Task: estimate the HSEsol+SOC result for the (010) surface plane of InGaTe3 [P21/c] (8.1 Å thick).
Answer: calculated minimum direct band gap 1.551 eV

Q: What does HISS give for a slab cut parallel to the (11-20) plane of In4NP3 (thickness t ≈ 10 Å)?
A: The calculated minimum direct band gap is 1.615 eV.

Q: What does HISS give for Mg2CdZnO4 [Cm]?
A: The calculated minimum direct band gap is 3.629 eV.

Task: estimate the HSE06 hybrid DFT result for the (11-20) surface plane of YScCu2O4 [P-3m1] (5.0 Å thick).
Answer: calculated minimum direct band gap 3.229 eV